Within r2SCAN+rVV10, zinc-blende-phase GaN alloyed with P on 4.17% of the anion sublattice (relaxed lattice, Ga48P2N46 simulation cell) is found to have a V per cation of 23.21 Å^3.

BeO:Zn (4.17 cat%), layered hexagonal structure with the layers fixed flat (0 GPa, Be46Zn2O48 quasirandom supercell, single configuration) was studied in r2SCAN+rVV10, where its V per cation equals 16.43 Å^3 and its c-to-a ratio equals 1.904.

Within r2SCAN+rVV10, Li/Ta co-doped rocksalt GaN with 8.33% Li and 8.33% Ta on the cation sites (0 GPa, Ga40Li4Ta4N48 quasirandom supercell, single configuration) is found to have a V per cation of 19.05 Å^3.

polar orthorhombic (Pca21) HfO2 with Eu on 12.5% of the cation sites and compensating vacancies on 3.12% of the O sites (fully relaxed, one Hf28Eu4O62 SQS, uniform shift-across (SA) switching path through Pbcm, O passing through the cation planes) was studied in r2SCAN+rVV10 (remark: 4f levels left out), where its cell volume per cation at the saddle point equals 33.59 Å^3 and its computed band gap (at the transition state) equals 3.75 eV.

Within r2SCAN+rVV10, wurtzite AlN alloyed with Ca and Hf at 8.33% and 8.33% of the cation sites, respectively ((0001) film, biaxial strain ε = +1%, one Al40Ca4Hf4N48 quasirandom cell, lowest-lying unconstrained +P to −P path found, 48 f.u.) is found to have a cell volume per cation at the saddle point of 22.84 Å^3, a transition-state c/a ratio of 1.558 and a computed band gap (at the transition state) of 3.07 eV.

polar orthorhombic (Pca21) ZrO2 with Ba on 6.25% of the cation sites and compensating vacancies on 3.12% of the O sites ((111)-oriented film at 0% epitaxial strain, biaxial, one Zr30Ba2O62 special quasirandom structure, uniform switching through the Pbcm phase, oxygen ions passing through the cation planes) was studied in r2SCAN+rVV10, where its cell volume per cation at the saddle point equals 34.09 Å^3 and its computed band gap (at the transition state) equals 3.86 eV.

Within r2SCAN+rVV10, HfO2 (polar orthorhombic, No. 29) doped with Al and Mo on 6.25% and 3.12% of the cation sites respectively (fully relaxed, one Hf29Al2MoO64 SQS, uniform shift-across (SA) switching path through Pbcm, O passing through the cation planes) is found to have a cell volume per cation at the saddle point of 32.04 Å^3 and a computed band gap (at the transition state) of 2.22 eV.

sphalerite-type GaN with Cr occupying 25% of the cation sublattice (0 GPa, Ga36Cr12N48 quasirandom supercell, single configuration) was studied in r2SCAN+rVV10, where its V per cation equals 22.68 Å^3 and its total magnetization of the cell, spin only, initialized ferromagnetically equals 36 μB.

B3-type AlN with cation-site occupancies of 12.5% Sr and 12.5% Zr (0 GPa, Al36Sr6Zr6N48 quasirandom supercell, single configuration) was studied in r2SCAN+rVV10, where its V per cation equals 24.03 Å^3.

Within r2SCAN+rVV10, Sn-doped orthorhombic Pbcn Hf0.5Zr0.5O2 with 6.25% of cation sites doped (epitaxially strained to the (111) plane of the polar phase at +2% biaxial strain, in its own lowest-energy orientation, single Hf15Zr15Sn2O64 SQS) is found to have a V per cation of 35.99 Å^3 and a mean in-plane stress (tensile positive) of 2.1 GPa.

Within r2SCAN+rVV10, wurtzite ZnO with Na on 25% of the cation sites and In on 25% of the cation sites (stress-free, one quasi-random Zn24Na12In12O48 cell, uniform polarization reversal through the layered hexagonal structure) (remark: the band's highest image may be no saddle) is found to have a cell volume per cation at the saddle point of 25.21 Å^3, a transition-state c/a ratio of 1.252 and a computed band gap (at the transition state) of 0.44 eV.

Within r2SCAN+rVV10, antipolar orthorhombic (Pbca) Hf0.5Zr0.5O2 with Tm on 6.25% of the cation sites and compensating vacancies on 1.56% of the O sites (stress-free, one quasi-random Hf15Zr15Tm2O63 cell) is found to have a V per cation of 33.58 Å^3.

Within r2SCAN+rVV10, polar orthorhombic (Pca21) HfO2 with In on 6.25% of the cation sites and compensating vacancies on 1.56% of the O sites (biaxially strained (-2%) (001) film, single Hf30In2O63 SQS, coherent polarization reversal by exchange of the polar and nonpolar spacer layers) is found to have a cell volume per cation at the saddle point of 32.35 Å^3 and a computed band gap (at the transition state) of 4.24 eV.

Within r2SCAN+rVV10, non-polar orthorhombic (Pbcn) Hf0.5Zr0.5O2 with S on 6.25% of the anion sites (0 GPa, Hf16Zr16O60S4 quasirandom supercell, single configuration) is found to have a V per cation of 37.60 Å^3.

Within r2SCAN+rVV10, ZnO:Mn (25 cat%), layered hexagonal structure with the layers fixed flat (0 GPa, Zn36Mn12O48 quasirandom supercell, single configuration) is found to have a V per cation of 23.05 Å^3, a c-to-a ratio of 1.285 and a total magnetization of the cell, spin only, initialized ferromagnetically of 59.5 μB.

Within r2SCAN+rVV10, ZrO2 (polar orthorhombic, No. 29) doped with La and Ta on 6.25% and 6.25% of the cation sites respectively (biaxially strained (-2%) (001) film, single Zr28La2Ta2O64 SQS, coherent polarization reversal by exchange of the polar and nonpolar spacer layers) is found to have a cell volume per cation at the saddle point of 33.57 Å^3 and a computed band gap (at the transition state) of 4.25 eV.

Within r2SCAN+rVV10, polar orthorhombic (Pca21) HfO2 with Y on 6.25% of the cation sites and compensating vacancies on 1.56% of the O sites (epitaxially strained to the (001) plane of the polar phase at -2% biaxial strain, in its own lowest-energy orientation, single Hf30Y2O63 SQS) is found to have a V per cation of 33.39 Å^3 and a mean in-plane stress (tensile positive) of -1.1 GPa.

wurtzite AlN with Zn on 8.33% of the cation sites and Zr on 8.33% of the cation sites ((0001) film at -3% biaxial strain, one quasi-random Al40Zn4Zr4N48 cell, lowest unconstrained path found for polarization reversal in 48 formula units) was studied in r2SCAN+rVV10, where its cell volume per cation at the saddle point equals 21.38 Å^3, its transition-state c/a ratio equals 1.707 and its computed band gap (at the transition state) equals 2.39 eV.

B3-type GaN with cation-site occupancies of 12.5% Be and 12.5% Hf (0 GPa, Ga36Be6Hf6N48 quasirandom supercell, single configuration) was studied in r2SCAN+rVV10, where its V per cation equals 22.57 Å^3.

Within r2SCAN+rVV10, polar orthorhombic (Pca21) HfO2 with Y on 12.5% of the cation sites and compensating vacancies on 3.12% of the O sites (epitaxially strained to the (111) plane of the polar phase at +2% biaxial strain, in its own lowest-energy orientation, single Hf28Y4O62 SQS) is found to have a V per cation of 34.50 Å^3 and a mean in-plane stress (tensile positive) of 5.6 GPa.

polar orthorhombic (Pca21) ZrO2 with Ga on 12.5% of the cation sites and compensating vacancies on 3.12% of the O sites ((111) film, biaxial strain ε = +2%, one Zr28Ga4O62 quasirandom cell, lowest-lying unconstrained +P to −P path found, 32 f.u.) was studied in r2SCAN+rVV10 (remark: the polar phase is strongly distorted), where its cell volume per cation at the saddle point equals 33.86 Å^3 and its computed band gap (at the transition state) equals 4.09 eV.

Hf0.5Zr0.5O2, polar orthorhombic phase (Pca21) ((101)-oriented film at -3% epitaxial strain, biaxial, one Hf16Zr16O64 special quasirandom structure, uniform switching through the Pbcm phase, oxygen ions passing through the cation planes) was studied in r2SCAN+rVV10, where its cell volume per cation at the saddle point equals 31.81 Å^3 and its computed band gap (at the transition state) equals 4.69 eV.

Hf0.5Zr0.5O2 (polar orthorhombic, No. 29) doped with Al and W on 6.25% and 3.12% of the cation sites respectively (fully relaxed, one Zr15Hf14Al2WO64 SQS, uniform shift-across (SA) switching path through Pbcm, O passing through the cation planes) was studied in r2SCAN+rVV10, where its cell volume per cation at the saddle point equals 32.27 Å^3 and its computed band gap (at the transition state) equals 2.94 eV.

Within r2SCAN+rVV10, titanium-doped Hf0.5Zr0.5O2, antipolar orthorhombic phase (Pbca), dopant concentration 12.5% of cation sites (epitaxially strained to the (001) plane of the polar phase at +2% biaxial strain, in its own lowest-energy orientation, single Hf14Zr14Ti4O64 SQS) is found to have a V per cation of 33.28 Å^3 and a mean in-plane stress (tensile positive) of 7.9 GPa.